{"formula": "Cu5P2", "sg": "Ibam", "xc": "DFT (PBEsol)", "volume [Å³ per atom]": 12.1}